Calculated properties

sodium zinc cobalt fluoride Na₂ZnCoF₆ (P2₁/c) | r2SCAN+U | largest sphere-integrated spin magnetic moment 2.64 μB | energy of the most stable non-altermagnetic spin configuration with respect to the most stable altermagnetic one -0.2 meV per magnetic atom
potassium lithium niobium fluoride K₃Li₂NbF₉ (P3̄m1) | DFT-r2SCAN | formation energy -3.16 eV per atom
Li3UNp3S8 (R-3m) | DFT-r2SCAN | μ_0M_s 0.47 T
Cu7Ag (C2/m) | DFT-r2SCAN | shear elastic modulus 51.6 GPa | E-modulus 139 GPa | negative ratio of transverse to axial strain 0.35 | ρ 9.39 g/cc | inverse volume compressibility 152 GPa | universal anisotropy 1.7